PBEsol predicts that hexagonal Ti$_{6}$PdSn$_{2}$ (P$\bar{6}$2m, no. 189) (remark: without LO-TO splitting) has a highest phonon wavenumber at q = 0 (without LO–TO splitting) of 271 cm^-1.